1. KNa2AsO4 (space group I-42m, No. 121): r2SCAN + SOC valence-band spin-splitting energy 1 meV, conduction-band spin splitting 0.00 meV
2. K3Na4Si3(BF4)F18 (space group Imm2, No. 44): HSE06 hybrid DFT calculated band gap 9.6 eV
3. calcium diselenite (CaSe2O5) (space group Pbcn, No. 60): r2SCAN meta-GGA E_form -1.6 eV per atom
4. C15H18INO (space group P-1, No. 2): r2SCAN+rVV10 minimum carbon–hydrogen bond distance d_min 1.08 Å, minimum carbon–oxygen bond distance d_min 1.23 Å, minimum carbon–nitrogen bond distance d_min 1.37 Å, shortest C–C distance 1.38 Å, minimum carbon–iodine bond distance d_min 2.10 Å